Compound & Space group & Case & Theory & Remark & Defect formation energy relative to the lowest-energy Pt site at the Zr-rich limit where a native defect becomes spontaneous [eV] & Defect formation energy relative to the lowest-energy Pt site at the Si-rich limit where a native defect becomes spontaneous [eV] & Formation energy relative to the most stable Pt site, at the midpoint of the chemical potential range [eV] \\
\hline
ZrSi2 & Cmcm, No. 63 & off-center Pt on the Zr site & GGA-PBEsol & not checked against measurements & 4.71 & 0.00 & 1.97 \\